Computed values

With DFT-r2SCAN, we obtain for KBiHfTiO6 (No. 216) (remark: doubtful) a directionally averaged hole effective mass (harmonic mean) of 1.532 m₀. With DFT-PBEsol, we obtain for ordered Zr0.5Ti0.5GeO4 (No. 82) (remark: doubtful) a directionally averaged hole effective mass (harmonic mean) of 1.543 m₀. With SCAN, we obtain for K2SBr3F3 (No. 42) (remark: doubtful) a directionally averaged hole effective mass (harmonic mean) of 2.775 m₀. Calculations on ordered CaTe0.8Se0.2 (No. 12) with DFT-PBEsol yield a directionally averaged hole effective mass (harmonic mean) of 0.333 m₀. With rMGGAC, we obtain for Au2ZnSiSe2Te2 (C2) (remark: doubtful) a directionally averaged hole effective mass (harmonic mean) of 0.743 m₀. With DFT-PBEsol, we obtain for ordered Mg0.2Zn0.8Se0.8Te0.2 (No. 160) (remark: doubtful: the gap is so narrow that the bands may be inverted) a directionally averaged hole effective mass (harmonic mean) of 0.343 m₀. Calculations on Rb2VI5Br (No. 107) with DFT-r2SCAN (remark: doubtful: the gap is so narrow that the bands may be inverted) yield a directionally averaged hole effective mass (harmonic mean) of 1.070 m₀. With DFT-PBEsol, we obtain for ordered Ba0.5Ca0.5Mg2P2 (No. 67) a directionally averaged hole effective mass (harmonic mean) of 0.471 m₀. With DFT-PBEsol, we obtain for Na2ThP2 (No. 164) (remark: doubtful) a directionally averaged hole effective mass (harmonic mean) of 1.105 m₀. Calculations on PtSnSe3 (No. 12) with GLLB-SC yield a directionally averaged hole effective mass (harmonic mean) of 0.922 m₀. With DFT (LDA), we obtain for Hf2SnSSe5 (No. 156) (remark: doubtful: the gap is so narrow that the bands may be inverted) a directionally averaged hole effective mass (harmonic mean) of 0.251 m₀. With r2SCAN+D3(BJ), we obtain for C9H6AuClN3PS3 (No. 2) (at 2 GPa) a directionally averaged hole effective mass (harmonic mean) of 1.576 m₀. Calculations on ordered Mg0.25Hg0.25Zn0.5Te0.5Se0.5 (No. 1) with DFT-r2SCAN yield a directionally averaged hole effective mass (harmonic mean) of 0.282 m₀. With DFT-PBEsol, we obtain for Li3GaN2 (No. 206) a directionally averaged hole effective mass (harmonic mean) of 0.684 m₀. With vdW-DF-cx, we obtain for C4H9Cl2F3O3PTeSb (No. 14) a directionally averaged hole effective mass (harmonic mean) of 3.799 m₀. With DFT (LDA), we obtain for C32H22O2 (No. 14) a directionally averaged hole effective mass (harmonic mean) of 0.902 m₀. Calculations on C5H3BrN2Se2 (No. 1) (at 4 GPa) with r2SCAN+D3(BJ) yield a directionally averaged hole effective mass (harmonic mean) of 1.294 m₀. Calculations on MgCu2SiSSe3 (No. 8) (+1.6% biaxial strain in the (001) plane, other dimensions held) with SCAN+rVV10 yield a directionally averaged hole effective mass (harmonic mean) of 0.516 m₀. Calculations on Y6WS12 (No. 148) with DFT-PBEsol yield a directionally averaged hole effective mass (harmonic mean) of 0.578 m₀. With PBEsol+D3(BJ), we obtain for CaS2C2O6Cl6 (R-3) (remark: doubtful) a directionally averaged hole effective mass (harmonic mean) of 3.131 m₀. With r2SCAN+D4, we obtain for C6H6In2F2Se4 (No. 2) (at 1 GPa) (remark: doubtful) a directionally averaged hole effective mass (harmonic mean) of 2.540 m₀. With DFT-PBEsol, we obtain for Ba4AgYO6 (No. 63) (at 20 GPa) a directionally averaged hole effective mass (harmonic mean) of 0.570 m₀. With DFT-HSE06, we obtain for La5AgS8 (No. 82) (+1.6% biaxial strain in the (100) plane, other dimensions held) (remark: doubtful) a directionally averaged hole effective mass (harmonic mean) of 1.096 m₀. Calculations on Bi2SSe2 (No. 12) (at 0.5 GPa) with mTASK yield a directionally averaged hole effective mass (harmonic mean) of 0.736 m₀.